adsorbed AlH(CH₃) on the Al/Sc-terminated (111) surface of Al₃Sc at a cyclopentadienyl precoverage of 3.0 nm⁻², in-plane cell area 2.03 nm²; rev-vdW-DF2 (remark: the surface itself rearranges; may include a further rebuilding of the surface); shortest Al-Sc distance (adsorbate Al, surface Sc) 2.70 Å; shortest Al(adsorbate)–Al(surface) bond length 2.71 Å; shortest H-Sc distance (adsorbate H, surface Sc) 2.00 Å; intra-adsorbate Al–C bond length 1.97 Å; intra-adsorbate C–H bond length 1.10 Å; intra-adsorbate Al–H bond length 1.69 Å